Formula & Space group & Case & Functional & Remark & E$_{surf}$ [J m-2] \\
\hline
(010) Rh2O3(II)-type In$_2$O$_3$ surface & - & 5.5-Å-thick slab & SevenNet-0 (machine-learned potential) & - & 1.06 \\
(11-20) Ru$_3$Ir$_2$Ni surface & P3m1, #156 & 6.7-Å-thick slab & HSE06 & doubtful: it includes the strain energy of another functional's geometry & 3.36 \\
(101) LaCo$_2$As$_2$ surface & I4/mmm, #139 & 3.7-Å-thick slab & PBEsol & - & 1.23 \\
(010) Ti$_2$V$_2$C$_3$ surface & C2/m, #12 & 7.5-Å-thick slab & PBEsol & - & 3.65 \\
Au3Cu & Pmmn & (100) surface, 11.6 Å film & r2SCAN & - & 0.93 \\
Ni2InTe & Pbcm & (100) surface, 7.9 Å film & r2SCAN & - & 1.27 \\
(110) LaYAgAl surface & F-43m, #216 & 10.4-Å-thick slab & r2SCAN & - & 0.96 \\
Ca3HfZr2N6 & C2/m & (100) surface, 7.0 Å film & vdW-DF3-opt2 & doubtful: it includes the strain energy of another functional's geometry & 1.21 \\